r²SCAN+rVV10 predicts that Sb4Te3 in #166 (at 300 K) has a median speed (heat carriers along the best direction) of 1.0 km/s and a median lifetime (heat carriers along the best direction) of 7.6 ps.
HSE06 + spin-orbit coupling gives electrons in KHCO3 in P21/c a Seebeck coefficient at 600 K (doping 1e+18 per cm³) of -563 μV/K, a Seebeck coefficient at 600 K (doping 1e+19 per cm³) of -366 μV/K, a Seebeck coefficient at 600 K (doping 1e+20 per cm³) of -178 μV/K and a Seebeck coefficient at 600 K (doping 1e+21 per cm³) of -53 μV/K.
HSE06 + spin-orbit coupling gives mobile holes (h⁺) in GaSc2F9 in #164 a Seebeck coefficient at 900 K (doping 1e+18 per cm³) of 894 μV/K, a Seebeck coefficient at 900 K (doping 1e+19 per cm³) of 696 μV/K, a Seebeck coefficient at 900 K (doping 1e+20 per cm³) of 497 μV/K and a Seebeck coefficient at 900 K (doping 1e+21 per cm³) of 299 μV/K.
DFT-r2SCAN gives cobalt monoboride in #62 a mean phonon frequency of 418 cm-1, a Debye temperature of the mean phonon frequency of 801 K, a widest phonon gap of 108 cm-1, a zero point energy of 77.7 meV/atom and an isochoric specific heat at 298 K of 0.507 J/(g K). Experimentally, it has a Debye temperature of 696 K (calorimetric, low-temperature specific heat).